Simulation summary

We ran PBE-D3 on Ge in FER-type silica with 2 Ge and found that its binding of CH3CN is 68.3 kJ/mol, its density is 2.03 g/cm³ and its largest sphere that passes is 3.9 Å.